DFT results

revTPSS run on SnMoO4 [I4_1md, tetragonal] finished: calculated band gap E_g = 0.0 eV
HSE06+D3 run on CaAu2GeS2Se2 [C2, monoclinic], (100) plane strained biaxially by +2.4% finished: volume = 25 Å^3/atom
r²SCAN run on ZrRh8 [I4/mmm, tetragonal] finished: heat of formation = -0.3 eV per atom
SCAN+rVV10 run on BaMg2LaFe [P4/mmm], P4/mmm order finished: DOS within ~0.4 eV of E_F = 0.810 states/eV per atom
GGA-PBEsol run on Hf3TiFe8 [R3m, rhombohedral], (10-10) plane strained biaxially by +1.5% (remark: doubtful) finished: relative change in the (10-10) interplanar spacing = -1.199 %
PET-OMat-S (machine-learned potential) run on Ca8Zn6CdSn [Cmmm, orthorhombic] finished: G_H = 21.98 GPa, polycrystalline Young's modulus (Hill) = 53.30 GPa, polycrystalline Poisson's ratio ν (Hill average) = 0.212, v_L (polycrystal) = 3.995 km s⁻¹, S-wave velocity of the polycrystalline material = 2.414 km s⁻¹, Debye temperature Θ_D from the average sound velocity = 268.3 K
MACE-MPA-0 (machine-learned potential) run on PdCu2Al [P4/mmm, tetragonal] finished: volume = 13 Å^3/atom
BLYP run on NaHg2LaP2 [P-3m1] finished: DOS within ~0.2 eV of E_F = 0.304 states/eV per atom